{"formula": "H-covered Ge(001)-2×1", "case": "reaction GaCH3(g) + H* → GaH(CH3)* (insertion in a surface bond) at a surface Ge atom, 2.56 nm² cell", "xc": "r2SCAN+rVV10", "length of the newly formed Ga-Ge bond in the product [Å]": 2.40, "length of the newly formed Ga-H bond in the product [Å]": 1.55}